PBEsol ΔSCF on r2SCAN+rVV10 geometries run on H/Ru(0001) (1 ML, fcc hollow), C atom (in C11H24N3Zr, which has no bond to the surface; bonded to 3 H and N; C-N 1.45 Å; one of 5 alike) of reacted ZrCp(NMe2)3 (turned into C11H24N3Zr (with H from the slab, with no bond to the surface)), at a coverage of 0.99/nm² (remark: not checked against measurements; other products may be lower; the hole is probably overscreened in this small cell; a charge-transfer final state, so the main line may lie higher) finished: C 1s binding energy plus the adsorbate-free surface's work function, minus the 1s binding energy of C bonded to 3 H and N in gas-phase ZrCp(NMe2)3 = 0.66 eV
r2SCAN ΔSCF on r2SCAN+rVV10 geometries run on α-cristobalite SiO2(101) with 4.9 single silanols per nm², C atom (in C16H41HfN4; bonded to 3 H and C; 2.5 Å above the adsorbate-free surface's top heavy atom) of reacted Hf(NEt2)4 (turned into C16H41HfN4 (with H from the slab, on O)), coverage 0.61 per nm² (remark: not checked against measurements; other products may be lower) finished: core-level C 1s binding-energy shift (relative to C bonded to 3 H and C in gaseous Hf(NEt2)4) = 0.63 eV, initial-state part of the C 1s shift (relative to C bonded to 3 H and C in gaseous Hf(NEt2)4) = 1.10 eV, final-state (screening) part of the C 1s shift (relative to C bonded to 3 H and C in gaseous Hf(NEt2)4) = -0.47 eV
RPBE ΔSCF on r2SCAN+rVV10 geometries run on adsorbate-free Mo (110) facet, C atom (bonded to H, 2 C and Mg; one of 2 alike) of intact adsorbed MgCp2, at a coverage of 0.89/nm² (remark: not checked against measurements; partly dissociated, with a bond stretched by over 18%) finished: core-level C 1s binding-energy shift (relative to C bonded to H, 2 C and Mg in gaseous MgCp2, after adding the adsorbate-free surface's work function) = -1.23 eV
HSE06 ΔSCF on r2SCAN+rVV10 geometries run on hydroxylated (-111) face of monoclinic-phase HfO2 bearing 2.3 terminal and 2.3 bridging OH groups per square nanometer, C atom (in C6H15HfN2; bonded to 2 H, N and C) of the adsorbed product of the step O-Hf(NEtMe)3* → O-Hf(NEtMe)(NMeCHMe)* + HNEtMe (earlier: Hf(NEtMe)4 binds at O-H and loses NEtMe as HNEtMe), at a coverage of 0.76/nm² (remark: not checked against measurements; the product may have lower forms) finished: C 1s binding energy shift relative to C bonded to 2 H, N and C in gas-phase Hf(NEtMe)4 = -0.06 eV
r2SCAN ΔSCF on r2SCAN+rVV10 geometries run on clean α-Al2O3(0001), C atom (in C2H5Al; bonded to 2 H, C and Al) of reacted AlEt3 (split into C2H5Al (on O) and 2 × C2H5 (on Al)), at a coverage of 0.73/nm² (remark: not checked against measurements; other products may be lower) finished: binding-energy shift ΔE_B of the C 1s level relative to C with 2 H, C and Al as neighbors in gaseous Et3Al = -1.28 eV, initial-state part of the C 1s shift (relative to C bonded to 2 H, C and Al in gaseous AlEt3) = -0.39 eV, final-state (screening) part of the C 1s shift (relative to C bonded to 2 H, C and Al in gaseous AlEt3) = -0.89 eV